First-principles data

[DD-PBE0 on HSE06 geometries] zinc-blende GaAs (space group F-43m), Sn on Ga's site next to a vacancy of Ga, charge 0, spin 1, about Cs symmetry (remark: probably depends on the cell's size): sum of As atomic spin populations = 1.70 electrons, sum of Ga atomic spin populations = 0.30 electrons, sum of Sn atomic spin populations = 0.01 electrons